Crystal & Symmetry & Case & Functional & Remark & Result \\
\hline
WNi7 & P-6m2 & -1.5% uniaxial strain along [1-100] & PET-OMat-S (machine-learned potential) & - & average volume per atom 11 Å³/atom \\
monoclinic benzene (C6H6) & P21/c & - & HSE06+D3 & - & theoretical Eg 5.4 eV \\
trigonal Au2AgCu2In & P3m1 & - & LDA & - & density of states within about 0.2 eV of the Fermi energy 0.292 states/eV per atom \\
monoclinic Y6ScInN8 & P2/m & - & WC & - & theoretical Eg 0.4 eV \\
tetragonal La2Cu2Se5 & P42/m & - & r2SCAN & - & density of states within about 0.4 eV of the Fermi energy 0.314 states/eV per atom \\
trigonal MgHg2ZnTe4 & P3m1 & - & PET-OMAD-S (machine-learned potential) & - & lowest zone-centre optic mode frequency (negative when imaginary) 16.49 1/cm \\
rhombohedral Ba2CuO2F & R-3m & - & PBEsol & doubtful & hole effective mass (harmonic mean over directions) 5.097 mₑ \\
tetragonal Au3BiSe4 & I-42m & - & PBEsol & - & density of states within about 0.2 eV of the Fermi energy 0.589 states/eV per atom \\